Computed values

single Mo adatom on the Ru(0001) surface whose outermost layer is one-quarter Ge
functional: transition-state theory on RPBE with PBEsol's prefactor
remark: not checked against measurements; the added element's arrangement is assumed; the prefactor is assumed, and may be tenfold off
rate per path of exchange with a surface atom (25 °C): 0.0014 s⁻¹
rate per path of exchange with a surface atom (100 °C): 1.6 s⁻¹
rate per path of exchange with a surface atom (250 °C): 5400 s⁻¹
rate per path of exchange with a surface atom (400 °C): 480000 s⁻¹

α-cristobalite SiO2(101) with 2.4 OSiMe3 and 2.4 OH per nm², surface C atom (bonded to 3 H, and to C of the adsorbate; 0.6 Å below the adsorbate-free surface's top heavy atom) beside reacted CO2 (turned into C2H3O2 (with CH3 from the slab, on Si)), coverage 0.61 per nm²
functional: r2SCAN+rVV10
remark: one of several forms of this termination; other products may be lower
bond length C-H: 1.09 Å
bond length C-C (to the adsorbate): 1.49 Å

Pd + Sb system (two neutral atoms in free space), lowest state identified, spin-unrestricted SCF
functional: scalar-relativistic r2SCAN
expectation value of S² (0.8 Å apart): 0.75
expectation value of S² (0.9 Å apart): 0.76
expectation value of S² (1 Å apart): 0.76
expectation value of S² (1.1 Å apart): 0.76
expectation value of S² (1.2 Å apart): 3.76
expectation value of S² (1.3 Å apart): 3.76

bare w-ZnO(10-10), C atom (in C2H6N; bonded to 3 H and N; one of 4 alike) of the adsorbed product of the step Hf(NMe2)3* → Hf(NMe2)2* + NMe2* (earlier: Hf(NMe2)4 dissociates at its bond to NMe2), adsorbed at a surface density of 0.75 × 10¹⁴ per cm²
functional: r2SCAN ΔSCF on r2SCAN+rVV10 geometries
remark: not checked against measurements; the product may have lower forms
core-level C 1s binding-energy shift (relative to C bonded to 3 H and N in gaseous Hf(NMe2)4): -0.35 eV
initial-state part of the C 1s shift (relative to C bonded to 3 H and N in gaseous Hf(NMe2)4): 0.94 eV
final-state (screening) part of the C 1s shift (relative to C bonded to 3 H and N in gaseous Hf(NMe2)4): -1.29 eV

(0001) Al0.25Ga0.75N capped with Al2O3, Al atom (bonded to 5 O at 1.77 to 1.99 Å; 2.1 Å from the defect's centre; 1.9 Å into the amorphous Al2O3 from the interface at the Ga face (0001) of Al0.25Ga0.75N) at an O vacancy (charge +2; 0.8 Å into the amorphous Al2O3 from the interface at the Ga face (0001) of Al0.25Ga0.75N) in a stack
functional: PBEsol ΔSCF on HSE06 geometries
remark: atoms' shifts narrowly missed their lab check; one small model of the interface; the glass has partly ordered; the frozen core made Al's shifts 12% off in test molecules
core-level Al 2p binding-energy shift (relative to the same atom without the defect): 1.12 eV
initial-state part of the Al 2p shift (relative to the same atom without the defect): 1.07 eV
final-state (screening) part of the Al 2p shift (relative to the same atom without the defect): 0.05 eV

an isolated pair of neutral S and Pd atoms, lowest electronic state found, classical scattering by the repulsive part of the potential, by centre-of-mass energy
functional: scalar-relativistic PBE0
remark: not checked against measurements
momentum-transfer cross section (at 100 eV): 3.65 Å²
momentum-transfer cross section (at 300 eV): 2.33 Å²
momentum-transfer cross section (at 1000 eV): 1.23 Å²
momentum-transfer cross section (at 3000 eV): 0.596 Å²

initially bare Ge(100), with buckled dimers (p(2×2)), after adsorbing 4.7 HF per nm², 1.28 nm² cell
functional: r2SCAN+rVV10
remark: a rebuilt layer, which a real surface needn't reach; from a provisional projection
mean ICOHP of the intact back bonds to Ge before the modification (surface Ge bonded to 1 H of the added atoms): -4.86 eV
mean ICOHP of the intact back bonds to Ge after the modification (surface Ge bonded to 1 H of the added atoms): -5.15 eV

CH2CCHCCH* → CH2CCHC* + CH* on Al-terminated θ-CuAl2(001)
functional: RPBE//rev-vdW-DF2
remark: not checked against measurements; the surface itself rearranges
reaction energy (each species adsorbed separately): -0.27 eV

Ta2Si (space group I4/mcm), interstitial Ta
functional: PBEsol + transition-state theory with r2SCAN vibrations
remark: the same calculation in r2SCAN missed its lab check on diffusion in compounds; its lowest form is Ta on Si's site plus Si interstitial
log10 of the defect's own diffusion coefficient in cm²/s at 300 °C (in the basal plane): -13.8

hydroxyl-terminated α-Al2O3(0001) (15.3 μ-OH/nm²), band of the antisymmetric deformation of CH3 bonded to C (mixed with the antisymmetric deformation of CH3 bonded to O; 4 modes per cell) at the reacting site after the step O-H* + Hf(MeCp)2Me(OMe) → O-Hf(MeCp)2(OMe)* + CH4, supercell cross-section 1.4 nm²
functional: r2SCAN+rVV10
remark: the product may have lower forms
share of the named motion in the band: 58 %

clean TiN(100), reaction MoO2Cl2 → MoO2Cl* + Cl* at a full inhibitor layer of HCOOH (bound by HCOOH → CHO2* + ½ H2; 5.6 per nm²), 1.78 nm² periodic slab, gas held at 10 Pa
functional: transition-state theory on optB88-vdW//r2SCAN+rVV10
remark: not checked against measurements; from a constrained structure, not a true saddle; other bonds change too; the inhibitors move aside, over an unknown barrier; the product can fall back, so it assumes a further step that takes 1 s; with estimated vibrations
log10 of the net rate per site in s⁻¹, ignoring competing reactions (250 °C): -14.9
log10 of the net rate per site in s⁻¹, ignoring competing reactions (400 °C): -14.6
log10 of the net rate per site in s⁻¹, ignoring competing reactions (550 °C): -14.5

Zr_W with adjacent adsorbed H in monolayer 2H-WSe2 without substrate
functional: HSE06
remark: depends on the cell's size; the same atoms are lower as another defect; such values missed their lab check
transition level above valence band (+1/0): -0.22 eV
transition level below conduction band (+1/0): 2.29 eV
transition level relative to the vacuum level (+1/0): -5.69 eV

Al3Li (space group Pm-3m, no. 221), Al excess of 0.2 at.%
functional: PBEsol + dilute-defect thermodynamics
remark: the same calculation in r2SCAN missed its lab check on diffusion in compounds
effective activation energy at 300 °C of diffusion by the Al vacancy, formation plus migration: 1.63 eV
effective activation energy at 300 °C of diffusion by the Al antisite-vacancy pair, formation plus migration: 1.94 eV
effective activation energy at 300 °C of diffusion by the Li antisite-vacancy pair, formation plus migration: 1.92 eV
effective activation energy at 300 °C of diffusion by the divacancy, formation plus migration: 2.06 eV
effective activation energy at 300 °C of diffusion by the Al interstitial, formation plus migration: 2.55 eV
effective activation energy at 300 °C of diffusion by the Li interstitial, formation plus migration: 2.24 eV

hexagonal La2O3 (space group P-3m1), Al on La's site, net spin 1 μB at charge +1 and 0 μB at charge 0
functional: DD-r2SCAN
remark: the host also self-traps holes; such values missed their lab check
vertical emission energy if radiative (hole capture at charge 0): 0.17 eV
vertical photoionization energy (hole release from charge +1): 2.47 eV

CH2C(O)O adsorbed on Cu(111)
functional: optB88-vdW//rev-vdW-DF2
remark: the same calculation in rev-vdW-DF2 missed its lab check
formation energy (against CH4(g), H2O(g) and H2(g)): 2.95 eV

t-phase Hf0.75Zr0.25O2 (P42/nmc) with 3.12% Ba (cation-site basis) and 1.56% compensating O vacancies (O-site basis), relaxed lattice parameters and positions (zero stress), one Hf23Zr8BaO63 SQS, no configurational averaging
functional: r2SCAN+rVV10
remark: not checked against measurements; the tetragonal cell is distorted, and is tetragonal only on average
mean optical permittivity: 4.83

amorphous InGaO_x (In/Ga = 3/1), In atom (bonded to 5 O; 3.93 Å from the defect) at an O vacancy holding two H (charge +2; as one H on metal and a hydroxyl; the missing O was bonded to 3 In; nearest metals In at 1.8 Å, In at 2.2 Å, In at 2.3 Å, In at 3.7 Å and In at 3.7 Å)
functional: HSE06 on r2SCAN geometries
remark: such values missed their lab check, which had only other elements; a learned potential made the glass
quadrupole coupling C_Q of ¹¹⁵In: 196 MHz

amorphous In-Ga-Zn oxide (In:Ga:Zn = 1:3:6), Zn atom (neighbours O at 1.96, 2.04, 2.12 and 2.19 Å; H at 1.70 Å; nearest metal Zn at 2.86 Å; 1.7 Å from the defect) at interstitial H (charge 0; as H on metal; nearest metals Zn at 1.7 Å, Zn at 1.7 Å, Zn at 2.6 Å, Zn at 3.3 Å and Ga at 3.4 Å)
functional: LAK on r2SCAN geometries
remark: a learned potential made the glass; the structure isn't a minimum in HSE06; the isotropic part lacks core polarization; this form is never the stable one in HSE06
isotropic ⁶⁷Zn hyperfine coupling: 34.6 MHz
principal ⁶⁷Zn hyperfine value (smallest in size): 28.2 MHz
principal ⁶⁷Zn hyperfine value (middle in size): 32.4 MHz
principal ⁶⁷Zn hyperfine value (largest in size): 43.2 MHz

gaseous OsO4
functional: PBE0-D3(BJ)
dipole moment: 0.00 D
HOMO energy: -10.54 eV
computed HOMO-LUMO gap: 6.43 eV
zero-point energy: 35.4 kJ/mol
standard entropy at 298 K: 291 J/(mol K)
harmonic wavenumber of the strongest infrared band: 1029 cm-1

gaseous Ru(allyl)Br, name: (allyl)bromoruthenium
functional: ωB97M-V//ωB97X-D3(BJ)
remark: not checked against measurements; a ground state's spin is unsure
adiabatic ionization energy: 7.90 eV

the product complex of the gas-phase reaction MoOF4 + Si(CH3)(OSiH3)3 → MoO(CH3)F3 + SiF(OSiH3)3, singlet; second reactant: a molecular model of a methyl; surface modeled: a low-k organosilicate
functional: PW6B95-D3(BJ)//ωB97X-D3(BJ)
remark: not checked against measurements
enthalpy at 298 K relative to the separated reactants: -70.7 kJ/mol

OsSi (space group Pm-3m, no. 221), off-center C_Si
functional: r2SCAN
remark: not checked against measurements
formation energy relative to that of C's most stable site (extreme Os-rich limit, where a native defect costs no energy): 0.00 eV
formation energy relative to that of C's most stable site (extreme Si-rich limit, where a native defect costs no energy): 1.49 eV
formation energy relative to that of C's most stable site (chemical potentials midway between their two extremes): 0.00 eV

amorphous In2O3, O atom (bonded to 3 In; 3.03 Å from the defect) at interstitial H (charge -1; as H on metal; nearest metals In at 1.9 Å, In at 2.0 Å, In at 2.9 Å, In at 3.0 Å and In at 3.2 Å)
functional: HSE06 on r2SCAN geometries
remark: such values missed their lab check; a learned potential made the glass; usually not the lowest form at this charge
quadrupole coupling C_Q of ¹⁷O: 6.19 MHz

gas-phase dissociative ionization e⁻ + TiCpCl → TiCl⁺ + Cp + 2 e⁻
functional: B2GP-PLYP-D3(BJ)//ωB97X-D3(BJ)
remark: not checked against measurements
thermochemical threshold energy at 0 K: 11.67 eV